DFT results

crystal; symmetry; case; theory; remark; result
Zr2CoSi2; C2/m; (010) surface, 5.8 Å film; HSE12s; -; calculated energy band gap 0.00 eV
ordered Si₀.₅Ge₀.₃₇₅Sn₀.₁₂₅; Cmm2; boron replacing silicon (next to 1 Ge, 2 Si and 1 Sn), 1 in 16; MACE-MPA-0 (machine-learned potential); -; energy of substitution 0.78 eV
LuMoN₃; R3c; -; HSE06; -; calculated energy band gap 2.29 eV
MgPd₄Sc₂Sn; R3̄m; -; r²SCAN+SOC; -; D(E) averaged from about 0.4 eV below to about 0.4 eV above EF 0.430 states/eV per atom
NdSbTe(0 0 1) surface; P4/nmm; 9.2 Å film; PBEsol; -; total magnetic moment per atom 1.00 Bohr magnetons per atom
CsGdS₂; R3̄m; barium replacing cesium, 1 in 7; HSE06; doubtful; "net spin magnetisation per cell 49.25 μ_B; largest on-site spin moment 6.876 μ_B"
InTa₄(0 0 1) surface; I4/m; 6.9 Å film; HSE06; -; E_vac − EF 3.59 eV
B₃KO₆Zn; P1̄; neutral vacant oxygen site (site 4 of 6), 44-atom cell; HSE06; -; "average outward movement of the atoms coordinating the defect site -0.265 Å; maximum host-atom displacement 0.486 Å"